1. TaV2Rh in P42/mmc: r2SCAN meta-GGA mean Bader effective charge QB of Ta 0.59 e, mean Bader effective charge QB of V 0.68 e, mean Bader effective charge QB of Rh -1.95 e
2. NaBaYWO6 in F-43m, no. 216: r2SCAN meta-GGA mean Bader effective charge QB of Na 0.91 e, mean Bader effective charge QB of Ba 1.60 e, mean Bader effective charge QB of Y 2.23 e, mean Bader effective charge QB of W 3.17 e, mean Bader effective charge QB of O -1.32 e
3. Ti5S8 in Pm, no. 6: r2SCAN+rVV10 mean Bader effective charge QB of Ti 1.73 e, mean Bader effective charge QB of S -1.08 e
4. La2ZnTe in Cmcm: r2SCAN+rVV10 mean Bader effective charge QB of La 1.33 e, mean Bader effective charge QB of Zn -1.23 e, mean Bader effective charge QB of Te -1.42 e
5. ScMn4Si2 in Cmmm, no. 65: r2SCAN meta-GGA mean Bader effective charge QB of Sc 1.60 e, mean Bader effective charge QB of Mn 0.10 e, mean Bader effective charge QB of Si -1.00 e
6. NaTlSnF6 in P312, no. 149: r2SCAN meta-GGA mean Bader effective charge QB of Na 0.91 e, mean Bader effective charge QB of Tl 0.94 e, mean Bader effective charge QB of Sn 2.82 e, mean Bader effective charge QB of F -0.78 e
7. Ce3AgGeS7 in P63: r2SCAN meta-GGA mean Bader effective charge QB of Ag 0.25 e, mean Bader effective charge QB of Ce 1.92 e, mean Bader effective charge QB of Ge 1.43 e, mean Bader effective charge QB of S -1.06 e
8. NaMgAs in P4/nmm, no. 129: r2SCAN meta-GGA mean Bader effective charge QB of Na 0.83 e, mean Bader effective charge QB of Mg 1.58 e, mean Bader effective charge QB of As -2.41 e